Computed values

Within DFT-HSE06, a near-interface Al_Si defect on a Si DB site (three N neighbors) in the SiO₂/Si₃N₄ stack (2.0 Å from interface 1 on the amorphous Si₃N₄ side) (remark: one site in one model; a metastable level; the glass itself may hold the carrier; a nearby site is lower; a lower state of another sort isn't counted; this method missed its lab check) is found to have a transition level above valence band of amorphous Si3N4 (-1/-2) of 4.28 eV and a transition level above valence band of amorphous Si3N4 (-2/-3) of 4.17 eV.